Calculated properties

## S solute at the Σ7(321)[-111] STGB of fcc Cu, 0.96 nm² per solute atom
r2SCAN results
remark: this method missed its lab check
segregation energy at the most stable site, relative to a substitutional site in bulk Cu (negative = favorable segregation): -1.09 eV